We ran r2SCAN on AgAsSe₂ (space group Pbam) and found that its magnetization M is 0.0 μB/atom.

We ran r²SCAN+rVV10 on Au₂BaSiS₄ (space group I222) and found that its magnetization M is 0.0 μB/atom.

We ran PBE on Li3CrSb2 (space group I-42d) and found that its magnetization M is 0.5 μB/atom.

We ran r2SCAN on CuRb₂SbSe₄ (space group P2₁/m) and found that its magnetization M is 0.0 μB/atom.

When 3R-AlCuO₂ is calculated with r²SCANh, the magnetization M is 0.0 μB/atom.

We ran r²SCAN+rVV10 on Be₂SbO₂ (space group P2₁/c) and found that its magnetization M is 0.0 μB/atom.

We ran PBE on half-Heusler BiPdLa and found that its magnetization M is 0.0 μB/atom.

We ran r²SCAN+U on the titanium oxide Ti₈O₁₁ (space group C2/m) and found that its magnetization M is 0.0 μB/atom.

We ran HSEsol on the lithium molybdenum oxide LiMoO₂ (space group P1̄) and found that its magnetization M is 0.0 μB/atom.

We ran r²SCAN+U on the lithium iron fluoride Li₂FeF₄ (space group P4₁) (remark: the magnetic order is undecided) and found that its magnetization M is 0.6 μB/atom.

When the potassium yttrium iridium oxide K₃YIr₂O₉ (space group P6₃/mmc) is calculated with HSE06, the magnetization M is 0.0 μB/atom.

We ran r2SCAN on TiFe3Co4 (space group P4/mmm) and found that its magnetization M is 1.9 μB/atom.

When KPO3 (space group Pnma) is calculated with r2SCAN, the magnetization M is 0.0 μB/atom.

When BaF₂·H₂O (space group Imm2) is calculated with r²SCAN+rVV10, the magnetization M is 0.0 μB/atom.

When ScPdPtGa (space group F-43m) is calculated with PBE, the magnetization M is 0.0 μB/atom.

When the rubidium cobalt telluride Rb₂CoTe₂ (space group Ibam) is calculated with r²SCAN+rVV10, the magnetization M is 0.0 μB/atom.

We ran PBE on Ba2PCl (space group R-3m) and found that its magnetization M is 0.0 μB/atom.

When the magnesium bismuth antimonide Mg₆BiSb₃ (space group P3m1) is calculated with r²SCAN+rVV10, the magnetization M is 0.0 μB/atom.

We ran r2SCAN on beta-B₂O₃ and found that its magnetization M is 0.0 μB/atom.

We ran r2SCAN on ReSiO₄ (space group Cmcm) and found that its magnetization M is 0.0 μB/atom.

We ran r²SCAN+rVV10 on Cs₂MgRuC₆N₆ (space group Fm3̄m) and found that its magnetization M is 0.0 μB/atom.

When the lithium manganese technetium oxide LiMnTc₂O₆ (space group R3) is calculated with r²SCAN+U, the magnetization M is 0.4 μB/atom.

When ZnCaAsH (space group P3m1) is calculated with PBE, the magnetization M is 0.0 μB/atom.

We ran PBE on Co3Ni3Pt2 (space group R-3m) and found that its magnetization M is 1.0 μB/atom.